compound & system & method & remark & adsorption energy (negative if bound) [eV] \\
\hline
acetylacetone (enol) adsorbed on amorphous SiO2 with 4.1 F per nm² & coverage 0.69 per nm², intact & RPBE-D3//r²SCAN+rVV10 & not checked against measurements; one small patch, and a learned potential made the glass; the surface is metastable, as it has a lower form & -0.66 \\